Simulation summary

formula; symmetry; case; theory; result
ordered MoS1.25Se0.75; #6; Pm order with 25% unlike pairs; SevenNet-l3i5+D3(BJ) (machine-learned potential); formation energy -0.88 eV/atom
C2 Ga1 Sn1; #166; at 7.5 GPa; DFT (PBE); volume 11.7 Å³/atom
Rb2Ni3S4; Fmmm; -0.75% uniaxial strain along [010]; DFT (PBEsol); lowest optical phonon at the zone centre (negative if imaginary) 69.38 cm⁻¹
K1 Sb1 Se2; #13; -1.5% biaxial strain in the (100) plane; HSE06@PBE; theoretical smallest direct gap 1.828 eV
HgBiSe2S; -; sheet; PW91; ionization energy 5.32 eV
cubic K2TeCl6; Fm-3m; -; HSE06@PBE; theoretical smallest direct gap 3.510 eV
Au1 La1; #63; -; DFT (r2SCAN); volume 27.7 Å³/atom
Fe1 O1; #225; started as I4/mmm; SCAN; net magnetic moment 2.00 μB/atom
Ge4Si3C; Cm; -2.4% biaxial strain in the (001) plane; DFT (PBEsol); volume 18.1 Å³/atom
MgPb4S3Se2; Cm; +1.5% shear strain between [001] and [010]; DFT (PBE); "hole mass (harmonic mean over directions) 0.225 m_e; energy relative to the unstrained cell 0.647 meV/atom; shear stress 0.518 GPa"
C1 In1 Mn3; #221; -; DFT (PBEsol); volume 11.5 Å³/atom
O2 Sn1; -; 2D sheet; DFT (PBE); electron affinity 5.65 eV